Simulation summary

According to r2SCAN with HSE06 band edges, Se on P's site in BaP8 (P-1) (site 2i at 0.1 0.38 0.67) has a (+/0) charge transition level above the VBM of 0.87 eV, a (+/0) charge transition level below the CBM of 0.58 eV, a (0/-) charge transition level above the VBM of 0.98 eV and a (0/-) charge transition level below the CBM of 0.46 eV.
According to r2SCAN meta-GGA, a random solid solution of SrRu0.5Zr0.5O3 (Pnma) has a V/N of 13.0 Å3/atom.
According to HSE06 hybrid DFT, Sb on Sn's site in Nb2NiRuSn2 (I-42d) (remark: further charges may be stable) has a (+/0) charge transition level above the VBM of 0.57 eV and a (+/0) charge transition level below the CBM of 0.00 eV.
According to r2SCAN meta-GGA, the potassium hydride(210) surface (Fm-3m) (KH termination above KH, from the bulk band edges) has an IP of 4.10 eV.